Computed values

Q: What does r²SCAN give for a free-standing 2.05 nm diameter [100] nanowire of Nb (space group Im-3m) (60 atoms per repeat, 300 K, current along the wire) (remark: not checked against measurements; the k-mesh may miscount a channel)?
A: The ballistic-limit conductance (chemical potential shift Δμ = -0.2 eV) is 59.8 G₀, the ballistic-limit conductance (chemical potential shift Δμ = -0.1 eV) is 54.7 G₀, the ballistic-limit conductance (chemical potential shift Δμ = +0.1 eV) is 48.4 G₀ and the ballistic-limit conductance (chemical potential shift Δμ = +0.2 eV) is 52.3 G₀.